First-principles data

With HSE06 on r2SCAN geometries, we obtain for an O atom (bonded to 1 Ga and 2 Zn; 3.61 Å from the defect) at an O vacancy (charge +2; the missing O was bonded to 1 Ga and 3 Zn; nearest metals Ga at 2.2 Å, Zn at 2.7 Å, Zn at 2.8 Å, Zn at 2.8 Å and Zn at 3.1 Å) in a-GaZnO (Ga:Zn = 1:1) (remark: such values missed their lab check; a learned potential made the glass; includes a lasting rearrangement of the glass; the sign means little, as η is near 1) a ¹⁷O quadrupole coupling constant (C_Q) of -5.02 MHz.
Calculations on the reaction Ge-S + NH3 → Ge-NH2 + H-S of one molecule with one Ge-S bond in non-crystalline GeS<sub>2</sub> (at one 2.42 Å bond picked for a low product, with the attacked Ge bonded to 2 S, and the leaving S to 2 Ge at an angle of 89° to the bond) with r2SCAN on r2SCAN+rVV10 geometries (remark: the same calculation in r2SCAN+rVV10 missed its lab check on reaction energies; a learned potential made the glass; other bonds change too; includes a lasting rearrangement of the glass; the search may have missed a lower form) yield a Δ<sub>r</sub>E relative to the infinitely separated molecule and glass, negative if exoergic of 0.16 eV.
With HSE06 hybrid DFT, we obtain for Cr substituting for B in cubic boron arsenide (in its lowest form at each charge) (remark: not checked against measurements) a defect relaxation volume in charge state +1 at E<sub>F</sub> = E<sub>VBM</sub> of 15.9 Å^3, a V<sub>rel</sub> (q = +1, E<sub>F</sub> = CBM) of 14.9 Å^3, a change in formation energy per unit tensile biaxial strain in the (001) plane for charge state +1 with the Fermi level at the valence band maximum of -220 meV/% and a first derivative of the defect formation energy with respect to tensile strain, [110] uniaxial stress, q = +1, Fermi level pinned at the top of the valence band of -108 meV/%.
With HSE06 hybrid DFT, we obtain for a complex of N substituting for O and N substituting for O in cubic yttria [Ia-3] (in its lowest form at each charge) (remark: the supercell may bias an open shell's anisotropy; not checked against measurements) a change in defect formation energy at -1.5% volumetric strain under hydrostatic deformation, charge state +3, Fermi level at the VBM of 173 meV, a change in defect formation energy at +1.5% volumetric strain under hydrostatic deformation, charge state +3, Fermi level at the VBM of -179 meV, a ΔE<sub>f</sub> at -2% biaxial strain in the (001) plane, lowest-energy defect orientation, q = +3, E<sub>F</sub> = E<sub>VBM</sub> of 133 meV, a ΔE<sub>f</sub> at +2% biaxial strain in the (001) plane, lowest-energy defect orientation, q = +3, E<sub>F</sub> = E<sub>VBM</sub> of -211 meV, a strain-induced shift in formation energy for the lowest-energy defect orientation, uniaxial stress along [110], -1% strain, q = +3, E<sub>F</sub> = E<sub>VBM</sub> of -3 meV and a strain-induced shift in formation energy for the lowest-energy defect orientation, uniaxial stress along [110], +1% strain, q = +3, E<sub>F</sub> = E<sub>VBM</sub> of -57 meV.
Calculations on diffusion of interstitial Cl in MoP (molybdenum phosphide) [P-6m2] (on the way Cl takes a site of P and pushes that atom out, in the fastest direction, along [001], under 1 bar of Cl2, as if the solution stayed dilute and no compound formed) with r2SCAN+rVV10 + harmonic transition-state theory on rescaled r2SCAN geometries and vibrations (remark: not checked against measurements; the small cell strains the saddle, raising its energy; one saddle of the network is mostly a move of host atoms, with an assumed prefactor; reaching this path from the most stable site may cost more) yield a log10 permeability in atoms/(m·s) at 100 °C of -104.5, a log10 permeability in atoms/(m·s) at 400 °C of -49.9 and a log10 permeability in atoms/(m·s) at 800 °C of -24.5.
With HSE06 hybrid DFT, we obtain for a complex of a single vacancy and a substitutional Sn impurity in C (carbon) [Fd-3m] (charge +1, spin 1/2, about C2h symmetry, nucleus: C with 4 C at 1.54 to 1.56 Å, 4.49 Å from the atom with the most spin, mean of 4 alike) an isotropic ¹³C hyperfine coupling constant of 3.60 MHz, a dipolar ¹³C hyperfine coupling constant T (A∥ = a<sub>iso</sub> + 2T) of 0.69 MHz, a spin density integrated over the atom's Voronoi cell of 0.004 electrons, a s-orbital spin population in the atom's PAW sphere of 0.001 electrons and a p-orbital spin population in the atom's PAW sphere of 0.003 electrons.
Calculations on the attack of HCl on Sn(CH<sub>3</sub>)<sub>2</sub>(OH)-OSn(OH)<sub>2</sub>CH<sub>3</sub> (a cluster representing a tin-oxo resist) that breaks the Sn–O bond in water (3 further explicit waters, etchant at 1 mol/L, its parts already together, a path on which the metal first binds the new group) with PBE0-D3(BJ)/SMD//B3LYP-D4 (remark: this method missed its lab check; includes the metal's uptake of water; the metal may hold too few waters; forms with a further bridge, which can be much lower, were left out) yield a free energy of the pre-reaction complex with respect to the isolated reactants at 25 °C of -42.0 kJ/mol, a ΔG(separated reactants → intermediate) at 25 °C, with the bond still intact and a new ligand other than water on the metal of -44.8 kJ/mol and a relative Gibbs energy of the post-reaction complex (25 °C, separated reactants as zero) of -43.7 kJ/mol.
Calculations on an O atom (bonded to 2 In and 1 Zn; 3.64 Å from the defect) at an O vacancy with one H 4.4 Å away (charge +1; as H on metal; the missing O was bonded to 2 Ga and 1 Zn; the metals nearest to the vacant site are Ga at 1.8 Å, Ga at 2.0 Å, Zn at 2.7 Å, Zn at 2.9 Å and Zn at 3.2 Å) in amorphous InGaZnO4 (cooled at 3 K/ps) with r2SCAN meta-GGA (remark: such values missed their lab check; a learned potential made the glass) yield a ¹⁷O quadrupole coupling constant (C_Q) of 4.69 MHz and a quadrupolar asymmetry of 0.54.
With rev-vdW-DF2, we obtain for a bilayer of H-WSTe (Te-W-S from the bottom) on H-WSTe (S-W-Te from the bottom) in AbA AcA stacking (sites lettered from the bottom, anions in capitals) (remark: not checked against measurements; sensitive to the choice of valence shells) a relative stacking energy (AbA BaB set to zero) of 87.12 meV per unit cell and a van der Waals gap (distance between facing atomic planes) of 4.132 angstrom.
With r2SCAN+rVV10, we obtain for single Re atom on unsupported 1H-phase MoSe<sub>2</sub> monolayer with a Mo vacancy and three of the Se atoms bonded to it also missing, cut from the upper face (remark: this method missed its lab check) an E<sub>b</sub> at the lowest-energy site, relative to the free atom (positive = bound) of 7.58 eV, an adsorption energy at the most stable site relative to bulk Re, negative if more stable than the bulk of 0.38 eV and an energy of the most strongly bound site measured from the adatom state on the pristine sheet of -6.26 eV.
Calculations on an O atom (bonded to 2 Ga and 1 Zn; 2.20 Å from the defect) at an O vacancy holding one H (charge +1; as H on metal; the missing O was bonded to 2 Ga and 1 Zn; nearest metals Ga at 1.9 Å, Zn at 2.0 Å, Ga at 2.5 Å, Ga at 2.5 Å and Zn at 3.5 Å) in amorphous Ga-Zn oxide (Ga:Zn = 2:1) with LAK on r2SCAN geometries (remark: such values missed their lab check; a learned potential made the glass; includes a lasting rearrangement of the glass) yield a ¹⁷O quadrupole coupling constant (C_Q) of 4.44 MHz.
With HSE06 hybrid DFT, we obtain for an added S atom (bonded to 3 O at 1.48 to 1.54 Å and 1 In at 2.57 Å; 0.9 Å into the amorphous InGaZnO4 from the interface) at an O vacancy with added S (charge +6; 0.9 Å into the amorphous InGaZnO4 from the interface) in a stack of amorphous Al<sub>2</sub>O<sub>3</sub>/amorphous InGaZnO<sub>4</sub> heterostructure (remark: one small model of the interface; includes a wider rearrangement of the stack; an unsure alignment; atoms move off their sites) an IAO atomic charge of sulfur in the electronic ground state of 1.86 e.